Formula & Case & Functional & Remark & Result \\
\hline
TS for C penetration into the Ni/Si-terminated NiSi(010) surface & axes b < a < c, 1.7 C atoms/nm², between its most stable site on the surface and that up to 2.15 Å deep & rev-vdW-DF2 & the saddle leads to a state with a displaced host atom & height of C above the clean surface's top atoms -0.11 Å; distance from C to the nearest Si 1.84 Å; distance from C to the nearest Ni 1.90 Å; Bader charge of C -1.18 e \\
transition-state structure for C diffusing into the Mo(100) slab & 1.3 C atoms/nm², between its most stable site up to 2.15 Å deep and that 2.15 to 4.3 Å deep & rev-vdW-DF2 & - & height of C above the clean surface's top atoms -3.82 Å; distance from C to the nearest Mo 1.99 Å; Bader charge of C -1.24 e \\
transition state for diffusion of C into the Si-terminated C49-TiSi2(021) surface & axes a < c < b, 1.2 C atoms/nm², between its most stable site up to 2.37 Å deep and that 2.37 to 4.73 Å deep & rev-vdW-DF2 & the real surface would probably be partly covered by its own adatoms & height of C above the clean surface's top atoms -3.93 Å; distance from C to the nearest Si 1.80 Å; distance from C to the nearest Ti 2.06 Å; Bader charge of C -2.41 e \\
atomic C on the Ru(10-11) surface & 1.5 C atoms/nm², most stable site & rev-vdW-DF2 & - & height of C above the clean surface's top atoms 0.43 Å; distance from C to the nearest Ru 2.01 Å; Bader charge of C -0.73 e \\